| Crystal | Symmetry | Case | Method | Result |
|---|---|---|---|---|
| Al2GaP2As | I-4m2 | - | PBEsol | n∞ (orientational average) 3.093 |
| Sr2NBr | R-3m | - | PBEsol | n∞ (orientational average) 2.268 |
| CaMg2P2 | P-3m1 | - | PBEsol | n∞ (orientational average) 2.858; ne − no 0.067 |
| half-Heusler CoTiSb | F-43m | (001) in-plane biaxial strain of -1.2% | PBEsol | n∞ (orientational average) 4.434 |
| AlGa2P2As | I-4m2 | - | PBEsol | n∞ (orientational average) 3.255 |
| MgSiS3 | R-3 | - | PBEsol | n∞ (orientational average) 2.720 |
| MgCdTe2 (magnesium cadmium telluride) | P-4m2 | - | PBEsol | n∞ (orientational average) 2.641 |
| HfSnS4 (hafnium tin sulfide) | I-4 | - | PBEsol | n∞ (orientational average) 2.412 |
| Sr2AsBr | R-3m | - | PBEsol | n∞ (orientational average) 2.469 |
| BPSe4 | I-4 | - | PBEsol | n∞ (orientational average) 2.916 |
| LiBPbO4 | I-4 | - | PBEsol | n∞ (orientational average) 2.151 |
| BInN2 | I-42d | - | PBEsol | n∞ (orientational average) 2.657 |